Computed values

## Si2CGe (R3m, rhombohedral), +0.5% strain applied along the [0001] axis
GFN1-xTB (tight binding) results
density of states within about 0.2 eV of the Fermi level: 0.126 states/eV per atom
energy relative to the unstrained cell: 0.332 meV/atom
uniaxial stress, positive in tension: 1.116 GPa

## Pd2Ni2AuIn5 (Pm, monoclinic), -1% biaxial strain parallel to (001)
GGA-PBEsol results
remark: doubtful
density of states within about 0.2 eV of the Fermi level: 0.408 states/eV per atom
energy relative to the unstrained cell: 1.706 meV/atom

## Hf3CN2 (Immm, orthorhombic), fixed Nb3CN2 cell
GGA-PBEsol results
density of states within about 0.2 eV of the Fermi level: 0.243 states/eV per atom

## Co2Si (P63/mmc, hexagonal)
LDA results
density of states within about 0.2 eV of the Fermi level: 0.965 states/eV per atom

## MoNbN2 (P-6m2, hexagonal)
LDA results
density of states within about 0.2 eV of the Fermi level: 0.462 states/eV per atom
mean Fermi velocity: 3.799 10⁵ m/s

## ordered Na0.5Li0.5Te (P63/mmc, hexagonal), +0.75% biaxial strain parallel to (0001)
GGA-PBE results
remark: doubtful
density of states within about 0.2 eV of the Fermi level: 0.079 states/eV per atom

## Sn3Si (P3m1), -2.25% uniaxial strain along [0001]
SCAN results
density of states within about 0.2 eV of the Fermi level: 0.064 states/eV per atom

## B2 CoAl (Pm-3m), at 2.5 GPa
GGA-PBEsol results
density of states within about 0.2 eV of the Fermi level: 0.399 states/eV per atom

## Sb (Fm-3m, cubic)
GGA-PBE results
density of states within about 0.2 eV of the Fermi level: 0.720 states/eV per atom
mean Fermi velocity: 13.45 10⁵ m/s

## Ni2CuSn (Ama2, orthorhombic), -2.4% biaxial strain parallel to (001)
GGA-PBEsol results
density of states within about 0.2 eV of the Fermi level: 0.568 states/eV per atom
energy relative to the unstrained cell: 12.41 meV/atom
mean in-plane stress, positive in tension: -6.375 GPa

## Ge3C (P3m1), +2.4% biaxial strain in the (10-10) plane
WC results
density of states within about 0.2 eV of the Fermi level: 0.191 states/eV per atom

## NbCrSi (P-62m, hexagonal)
PW91 results
density of states within about 0.2 eV of the Fermi level: 0.523 states/eV per atom

## ReSSe (R3m, rhombohedral)
PBE+D3(BJ) results
density of states within about 0.2 eV of the Fermi level: 0.689 states/eV per atom
mean Fermi velocity: 3.519 10⁵ m/s

## PtCu3Al (R3m, rhombohedral)
LAK results
density of states within about 0.2 eV of the Fermi level: 0.365 states/eV per atom

## Nb2RuCu (P4/mmm, tetragonal), -1% strain applied along the [001] axis
r²SCAN results
density of states within about 0.2 eV of the Fermi level: 0.741 states/eV per atom
mean Fermi velocity: 3.144 10⁵ m/s
energy relative to the unstrained cell: 0.521 meV/atom
uniaxial stress, positive in tension: -0.844 GPa

## TaHfS2Se2 (P3m1, trigonal), fixed TaMoS2Se2 cell
PBE+D3(BJ) results
density of states within about 0.2 eV of the Fermi level: 0.554 states/eV per atom